Q: What does rev-vdW-DF2//r2SCAN+rVV10 give for the reaction O-H* + HfCp2Me2 → O-Hf(C5H5)2Me* + CH4 (HfCp2Me2 = bis(cyclopentadienyl)dimethylhafnium) at a full inhibitor layer of butylphosphonic acid (bound by BuPO3H2 + OH* → PC4H10O3* + H2O; 3.4 per nm²), less one molecule per cell, on amorphous SiO2 surface with an OH density of 4.1 nm⁻² (lateral cell area: 1.45 nm²) (remark: not checked against measurements; a higher saddle may lie on the way; one patch of a glass that a learned potential made; the slab has a lower form)?
A: The TS energy relative to separated reactants is 0.14 eV, the Ea from the adsorbed state is 0.90 eV and the ΔETS, inhibited minus uninhibited surface, each at its best site is 0.86 eV.